First-principles data

free-standing (100) slab of antipolar orthorhombic (Pbca) ZrO2 with 6 cation layers, Miller indices referred to a 10.1 × 5.3 × 5.1 Å cell, 2 HF adsorbed per 27 Å² surface cell on each side; r2SCAN+rVV10 (remark: not checked against measurements); bond length averaged over surface fluorine atoms attached to 1 cation 1.94 Å; ⟨q_Bader⟩ for surface F coordinated by 1 cation -0.71 e; mean surface M–(μ_4-O) bond distance 2.18 Å; mean Bader charge of 4-coordinate oxygen at the surface -1.34 e; mean d(M–OH) for surface OH bonded to 2 cations 2.16 Å; average Bader charge of surface OH bonded to 2 cations -0.67 e
m-Hf0.5Zr0.5O2 (011) slab in vacuum (P21/c, 8 cation layers), ordering: alternating Hf/Zr planes, surface substitution: O → 2 F, substitutions per face per cell: 3, cell area: 38 Å²; r2SCAN+rVV10 (remark: not checked against measurements); mean bond length of F bound to 1 cation (at the face with the lower vacuum level) 1.87 Å; mean Bader charge of F bound to 1 cation (at the face with the lower vacuum level) -0.64 e; average M–F_2c bond length at the lower-vacuum-level surface 2.12 Å; ⟨q_Bader⟩ of F bound to 2 cations at the lower-E_vac surface -0.74 e; average M–F_3c bond length at the lower-vacuum-level surface 2.21 Å; ⟨q_Bader⟩ of F bound to 3 cations at the lower-E_vac surface -0.77 e
isolated slab with 8 metal-atom layers built from bulk ferroelectric Pca21 HfO2 in the (011) orientation, bulk P along [001], HF surface density of 1 per 37 Å² on each of the two faces; r2SCAN+rVV10 (remark: not checked against measurements; it may have no barrier to the lower form; only metastable); mean bond length of F bound to 1 cation (at the polarization's positive face) 1.92 Å; mean Bader charge of F bound to 1 cation (at the polarization's positive face) -0.71 e; average M–O_3c bond length on the positive polar face 2.10 Å; mean net Bader charge of O coordinated to 3 metal atoms at the positive polar face -1.30 e; average bond length of OH coordinated to 2 cations on the positively polarized surface 2.20 Å; mean q_Bader of OH bound to 2 cations (P+ surface) -0.70 e